DFT results

At the r2SCAN level, a Ga atom (bonded to 4 O; to 5 O without the defect; 2.30 Å from the defect) at an O vacancy holding two H (charge +2; as one H on metal and a hydroxyl; the missing O was bonded to 2 Ga and 2 Zn; nearest metals Ga at 1.7 Å, Ga at 2.3 Å, Zn at 2.4 Å, Zn at 2.5 Å and Ga at 3.5 Å) in amorphous Ga-Zn oxide (Ga:Zn = 2:1) (remark: not checked against measurements; a learned potential made the glass; without the cell's charged background, about 0.2 eV higher per unit of positive charge; with the core hole its sign may differ) shows an initial-state contribution to the Ga 1s binding energy shift from the average over Ga atoms in the defect-free film of -0.14 eV and an initial-state Ga 1s core-level shift (CLS) from the same atom's binding energy in the pristine structure of 0.27 eV.
According to rev-vdW-DF2//r²SCAN+rVV10, the reaction AsH2C(CH3)3(g) → AsHC(CH3)3* + H* (dissociative adsorption) at two top atoms that face each other across a trough (bare Si and bare Si) on otherwise hydrogen-terminated Si(110) surface (1.25 nm² cell) (remark: r2SCAN+rVV10 missed its lab check on barriers) has a reaction barrier referenced to the starting point of the path of 0.21 eV, an apparent activation energy (TS relative to the separated reactants) of -0.80 eV and a reverse barrier height E<sub>b</sub>,rev of 1.83 eV.
At the RPBE on rescaled r²SCAN geometries level, an isolated [110] nanowire with a diameter of 1.18 nm, made of Al<sub>3</sub>Os<sub>2</sub> (I4/mmm) (35 atoms per repeat, as Al21Os14) (remark: partly reconstructed from the ideal cut; its moments gain little, and may vanish with more k-points) shows an electronic density of states at the Fermi energy, N(E<sub>F</sub>) of 0.475 states/(eV atom).
According to r2SCAN, Sb_Si at the coincidence-site-lattice interface between Si-terminated NiSi<sub>2</sub>(111) and O-terminated α-quartz SiO<sub>2</sub>(0001) (substituting for Si 1.5 Å from the interface plane, one solute atom per 0.88 nm², matched at 7:4 surface cells, rotated by 19.1°, SiO2 strained by 2.4% and 2.4%) (remark: not checked against measurements; an idealized interface, with no sites tried inside the SiO2; the partner has distorted) has an energy of the segregated solute minus that of the solute on a substitutional site in bulk NiSi<sub>2</sub> of -1.63 eV.
At the HSE06 level, Be substituting for Ga in 3C-gallium monophosphide (in its lowest form at each charge) (remark: not checked against measurements) shows a shift of the defect formation energy on -1.5% hydrostatic volume change, q = -1, Fermi level pinned at the valence band maximum of -100 meV, a shift of the defect formation energy on +1.5% hydrostatic volume change, q = -1, Fermi level pinned at the valence band maximum of 94 meV, a formation enthalpy change of the defect in charge state -1 with -2% equibiaxial strain in the (001) plane, Fermi energy at the valence-band edge of -235 meV, a formation enthalpy change of the defect in charge state -1 with +2% equibiaxial strain in the (001) plane, Fermi energy at the valence-band edge of 3 meV, a formation energy relative to the unstrained crystal at -1% strain under [110] uniaxial stress, charge -1, Fermi energy at the valence band edge of -97 meV and a formation energy relative to the unstrained crystal at +1% strain under [110] uniaxial stress, charge -1, Fermi energy at the valence band edge of 1 meV.
At the LAK on r²SCAN geometries level, an O atom (bonded to 2 In and 1 Ga; 3.16 Å from the defect) at two interstitial H from a split H2 (charge 0; as one H on metal and a hydroxyl; the metals nearest to either H are Zn at 1.6 Å, Ga at 2.4 Å, Zn at 2.5 Å, Ga at 2.6 Å and Zn at 2.7 Å) in low-density a-InGaZnO<sub>4</sub> (ρ = 5.53 g/cm³) (remark: such values missed their lab check; a learned potential made the glass) shows a ¹⁷O NMR quadrupolar coupling parameter C_Q of 4.88 MHz.
According to RPBE on r²SCAN geometries, an In interstitial in AlTiN<sub>2</sub> (I4<sub>1</sub>/amd) (an ordered alloy) (remark: not checked against measurements; it pushes an atom of Ti off its site) has a dissolution energy of In, referenced to bulk In of 12.05 eV.
According to HSE06 ΔSCF, an O atom (bonded to 1 C at 1.56 Å and 2 Si at 1.71 to 1.76 Å; 1.8 Å from the defect's centre; 0.8 Å into the amorphous SiO2 from the interface) at a Si dangling bond (backed by three C) (charge +1; 0.6 Å into the 4H-SiC from the interface) in a stack of SiO<sub>2</sub>-covered 4H-SiC(1-100) (remark: atoms' shifts narrowly missed their lab check; one small model of the interface) has an O 1s binding energy shift with respect to the same atom without the defect of 2.50 eV.
At the RPBE//rev-vdW-DF2 level, CH<sub>3</sub>CHOH adsorbed on Rh(111) precovered with 1.3 hfac per nm² (1.57 nm² cell, hfac: hexafluoroacetylacetonate) (remark: the same calculation in rev-vdW-DF2 missed its lab check on clean surfaces; the clean surface's cell may differ in width) shows a change in adsorption energy relative to the clean surface (positive = weaker binding) of -0.16 eV.
At the PBEsol ΔSCF on r²SCAN+rVV10 geometries level, a C atom (bonded to 3 H and N; one of 6 alike) of intact adsorbed Al(NMe2)3 on bare α-Al2O3(0001) (coverage 0.73 per nm²) (remark: its lab check passed, but had no case like this; partly dissociated, with a bond stretched by over 18%) shows an E<sub>B</sub>(C 1s) (adsorbate-free surface E<sub>vac</sub> = 0, calibrated to one experimental line) of 290.58 eV.
According to r2SCAN, a Ga atom (bonded to 5 O at 1.94 to 2.03 Å) in In-Ga-O in the amorphous phase (In:Ga at. ratio 1:1) (defect-free, quenched sample 8) (remark: such values missed their lab check; a learned potential made the glass) has a NQCC C_Q for Ga-71 of 20.3 MHz and a quadrupole asymmetry parameter η of 0.18.
At the r2SCAN level, an O atom (bonded to 2 Ga and 1 Zn; 2.99 Å from the defect) at an O vacancy with one H 2.2 Å away (charge -1; as H on metal; the missing O was bonded to 1 Ga and 3 Zn; the metals nearest to the vacant site are Ga at 1.5 Å, Zn at 1.7 Å, Zn at 1.8 Å, Zn at 2.0 Å and Ga at 3.3 Å) in Ga-Zn-O in the amorphous phase (Ga:Zn at. ratio 1:1) (remark: such values missed their lab check; a learned potential made the glass; metals trap two of the electrons) shows a ¹⁷O NMR quadrupolar coupling parameter C_Q of 4.22 MHz and a quadrupole asymmetry parameter η of 0.56.